DFT results

At the r²SCAN + SOC level, Hg2SnSiAs4 [I-4] (remark: The undoped crystal's own electrons and holes change the coefficient by 10 μV/K or more up to 10¹⁹ per cm³ at 300 K, up to 10²⁰ at 600 K and up to 10²⁰ at 900 K, and the second set's often at heavier doping and lower temperature too. Those values, of which some even have their sign reversed, hang on the gap, and on giving electrons and holes the same relaxation time. r2SCAN usually makes a gap too narrow) shows an intrinsic a-axis conductivity normalised by the relaxation time τ at 300 K of 0.54 ×10¹⁸ per Ω m s, an intrinsic a-axis conductivity normalised by the relaxation time τ at 600 K of 1.6 ×10¹⁸ per Ω m s, an intrinsic a-axis conductivity normalised by the relaxation time τ at 900 K of 3.0 ×10¹⁸ per Ω m s, a σcc/τ at zero doping and T = 300 K of 0.78 ×10¹⁸ per Ω m s, a σcc/τ at zero doping and T = 600 K of 1.9 ×10¹⁸ per Ω m s and a σcc/τ at zero doping and T = 900 K of 3.3 ×10¹⁸ per Ω m s.